Computed values

Task: estimate the PET-OMat-S (machine-learned potential) result for K$_2$PbSSe [P2$_1$/m, #11].
Answer: average volume per atom 37.9 Å3/atom